Computed values

[ωB97M-V//ωB97X-D3(BJ)] AsOI⁻ + O dissociation channel of isolated AsO2I⁻ (remark: not checked against measurements): 0 K dissociation energy = 3.97 eV
[ωB97M-V//ωB97X-D3(BJ)] gas-phase release of a singly charged chlorine cation from TiCl3(OSiH3)⁺ to form TiCl2(OSiH3) (remark: not checked against measurements; the ion is at best metastable): 0 K dissociation energy = 5.92 eV